{"compound": "beta-Sr2SiO4", "space_group": "P21/c", "method": "r2SCAN meta-GGA", "E_f [eV per atom]": -3.33, "lab value": "formation enthalpy = -2329 kJ/mol (monoclinic)"}
{"compound": "CuSbSe", "space_group": "Pnma, no. 62", "system": "neutral Sb vacancy defect (Vac_Sb), supercell size: 24 atoms, reference: pure elements", "method": "DFT-LDA", "remark": "doubtful: it includes the strain energy of another functional's geometry", "E_form [eV]": 1.42}